| crystal | symmetry | case | functional | remark | result | measured |
|---|---|---|---|---|---|---|
| Heusler Co$_{2}$MnSi | - | - | PBEsol | - | density of states N(E) averaged over approximately E$_{F}$ ± 0.2 eV 0.308 states/eV per atom; average band velocity magnitude at E$_{F}$ 5.046 10⁵ m/s; near-E$_{F}$ spin polarization 97.83 %; highest spin magnetic moment among all atomic sites 2.848 μB | ordered moment 3.57 μB (Heusler, for Mn) |
| hexagonal Pt$_{6}$GeSi$_{2}$ | P$\bar{6}$2m, no. 189 | (0001)-plane biaxial strain: +1% | AM05 | - | density of states N(E) averaged over approximately E$_{F}$ ± 0.2 eV 0.212 states/eV per atom | - |
| hexagonal SbBN$_{2}$ | P$\bar{6}$m2, no. 187 | lattice parameters set to AlBN$_{2}$ values | LDA | - | density of states N(E) averaged over approximately E$_{F}$ ± 0.2 eV 0.443 states/eV per atom; average band velocity magnitude at E$_{F}$ 5.319 10⁵ m/s | - |
| rhombohedral ZrHf$_{3}$CN$_{3}$ | R3m, no. 160 | uniaxial strain ε = +0.5% along [0001] | PBE | - | density of states N(E) averaged over approximately E$_{F}$ ± 0.2 eV 0.291 states/eV per atom; energy relative to the unstrained structure 0.294 meV atom⁻¹; tension-positive uniaxial stress 1.767 GPa | - |
| orthorhombic ordered In$_{0.75}$Ga$_{0.25}$Se | Cmmm, no. 65 | - | PBE | - | density of states N(E) averaged over approximately E$_{F}$ ± 0.2 eV 0.378 states/eV per atom | - |
| hexagonal iron monotelluride | - | - | PBE | doubtful | density of states N(E) averaged over approximately E$_{F}$ ± 0.2 eV 1.357 states/eV per atom; average band velocity magnitude at E$_{F}$ 2.457 10⁵ m/s | - |
| rhombohedral Fe$_{3}$NiO$_{6}$ | R3, no. 146 | - | PW91 | - | density of states N(E) averaged over approximately E$_{F}$ ± 0.2 eV 0.912 states/eV per atom; near-E$_{F}$ spin polarization -35.03 %; highest spin magnetic moment among all atomic sites 1.352 μB | - |
| cubic WCuBa$_{2}$O$_{6}$ | Fm$\bar{3}$m, no. 225 | - | LAK | - | density of states N(E) averaged over approximately E$_{F}$ ± 0.2 eV 0.411 states/eV per atom | - |
| hexagonal GaLaGe | P$\bar{6}$m2, no. 187 | - | PBE | doubtful | density of states N(E) averaged over approximately E$_{F}$ ± 0.2 eV 0.268 states/eV per atom | - |
| monoclinic Al$_{4}$Ni$_{3}$ | C2/m, no. 12 | - | LDA | - | density of states N(E) averaged over approximately E$_{F}$ ± 0.2 eV 0.480 states/eV per atom | - |
| trigonal NiTeSe | P3m1, no. 156 | - | LDA | - | density of states N(E) averaged over approximately E$_{F}$ ± 0.2 eV 0.484 states/eV per atom; average band velocity magnitude at E$_{F}$ 5.707 10⁵ m/s | - |
| CuPbH3 | Pm-3m | - | PBE | - | density of states N(E) averaged over approximately E$_{F}$ ± 0.2 eV 0.207 states/eV per atom | - |
| monoclinic Sb$_{2}$RuAlO$_{6}$ | C2/m, no. 12 | - | RPBE | - | density of states N(E) averaged over approximately E$_{F}$ ± 0.2 eV 0.305 states/eV per atom; near-E$_{F}$ spin polarization -33.17 %; highest spin magnetic moment among all atomic sites 0.421 μB | - |
| tetragonal AlVMo | I4mm, no. 107 | - | PBE | - | density of states N(E) averaged over approximately E$_{F}$ ± 0.2 eV 0.648 states/eV per atom; average band velocity magnitude at E$_{F}$ 2.765 10⁵ m/s | - |
| tetragonal Ni$_{3}$Ru$_{3}$ZrSc | P$\bar{4}$m2, no. 115 | at p = 5 GPa | LDA | - | density of states N(E) averaged over approximately E$_{F}$ ± 0.2 eV 0.956 states/eV per atom | - |
| hexagonal ZrWS$_{4}$ | P$\bar{6}$m2, no. 187 | - | PBE+D3(BJ) | doubtful | density of states N(E) averaged over approximately E$_{F}$ ± 0.2 eV 0.193 states/eV per atom | - |
| trigonal TiReS$_{2}$Se$_{2}$ | P3m1, no. 156 | at p = 1.5 GPa | LDA | - | density of states N(E) averaged over approximately E$_{F}$ ± 0.2 eV 0.773 states/eV per atom | - |
| Ta | Im-3m | - | PBEsol | - | density of states N(E) averaged over approximately E$_{F}$ ± 0.2 eV 1.305 states/eV per atom; average band velocity magnitude at E$_{F}$ 6.147 10⁵ m/s | - |
| rhombohedral GaInAsSb | R3m, no. 160 | uniaxial strain ε = -1% along [0001] | PBE+D3(BJ) | - | density of states N(E) averaged over approximately E$_{F}$ ± 0.2 eV 0.100 states/eV per atom | - |
| CsCl-type RuSc | - | - | RPBE | - | density of states N(E) averaged over approximately E$_{F}$ ± 0.2 eV 0.967 states/eV per atom; average band velocity magnitude at E$_{F}$ 5.017 10⁵ m/s | - |
| ReS4V | P-6m2 | biaxially strained by +1.5% in the (0001) plane | PBE | - | density of states N(E) averaged over approximately E$_{F}$ ± 0.2 eV 0.922 states/eV per atom | - |
| orthorhombic Cd$_{6}$SiGeO$_{2}$ | Imm2, no. 44 | - | PBEsol | - | density of states N(E) averaged over approximately E$_{F}$ ± 0.2 eV 0.202 states/eV per atom | - |
| cubic vanadium monocarbide | - | (001)-plane biaxial strain: +1.6% | r2SCAN | - | density of states N(E) averaged over approximately E$_{F}$ ± 0.2 eV 0.562 states/eV per atom; average band velocity magnitude at E$_{F}$ 4.726 10⁵ m/s; energy relative to the unstrained structure 10.20 meV atom⁻¹; mean in-plane stress (negative in compression) 10.89 GPa | - |
| tetragonal CuCrTe$_{2}$ | P4/mmm, no. 123 | - | r2SCAN | doubtful | density of states N(E) averaged over approximately E$_{F}$ ± 0.2 eV 0.472 states/eV per atom; average band velocity magnitude at E$_{F}$ 6.948 10⁵ m/s | - |